First-principles data

According to DFT (r2SCAN), a Ga atom (neighbours O at 1.83, 1.83 and 1.86 Å; H at 1.63 Å; nearest metal Zn at 3.09 Å; 1.63 Å from the defect) at an O vacancy holding two H (charge 0; as two H on metals; the missing O was bonded to 1 Ga and 2 Zn; nearest metals Zn at 1.7 Å, Ga at 2.2 Å, Zn at 2.6 Å, Zn at 3.3 Å and Ga at 3.7 Å) in low-density amorphous structure of InGaZnO4 at 5.53 grams per cubic centimetre (remark: not checked against measurements; a learned potential made the glass; includes a lasting rearrangement of the glass; with the core hole its sign may differ) has an initial-state Ga 1s binding energy relative to the average for gallium in the defect-free film of -0.24 eV and an initial-state Ga 1s core-level binding energy shift relative to the same atom in the defect-free structure of 0.43 eV.